Within HISS, the O interstitial near the SiO2/4H-SiC(1-100) interface (0.0 Å into the 4H-SiC from interface 2, bonded to 2 Si at charge +1, bonded to 2 Si at charge -2) (remark: one site in one model; its rebonding leaves an atom further out short of a bond; the defect moves or rebonds away from this site; its depth differs with its charge; the same calculation in HSE06 missed its lab check) is found to have an effective correlation energy U_eff at charge state 0 of 3.97 eV and an effective correlation energy U_eff at charge state -1 of -1.64 eV.

near-interfacial O_i defect in an a-HfO2/a-Al2O3 stack (at a depth of 5.5 Å in amorphous Al2O3 from interface 1, bonded to 1 Al + 1 O for q = +1 and to 3 Al for q = -2) was studied in HISS (remark: one site in one model; the same calculation in HSE06 missed its lab check), where its effective correlation energy U_eff at charge state 0 equals 0.81 eV.

Within TASK, W on Si's site near the interface of SiO2 on Si(001) (model 3) (1.4 Å from interface 2 in a-SiO2, coordinated by 4 O) (remark: one site in one model; includes a wider rearrangement of the stack; the same calculation in HSE06 missed its lab check) is found to have an effective correlation energy U_eff at charge state 0 of 1.23 eV.

Within HISS, interstitial O near the interface in model 2 of a-SiO2 on a-InGaZnO4 (at a depth of 1.1 Å in amorphous SiO2 from interface 2, bonded to 1 In + 1 O for q = +1 and to 3 In for q = -2) (remark: one site in one model; includes a wider rearrangement of the stack; the defect moves or rebonds away from this site; not converged with the cell's size; the same calculation in HSE06 missed its lab check) is found to have an effective correlation energy U_eff at charge state -1 of -1.23 eV.